Computed values

## Sn<sub>2</sub>SbTeSe<sub>3</sub> [C2]
SevenNet-0 (machine-learned potential) results
formation energy from the elements: -0.31 eV per atom

## Ca<sub>6</sub>SeTe<sub>5</sub> [C2/m]
r2SCAN meta-GGA results
formation energy from the elements: -1.98 eV per atom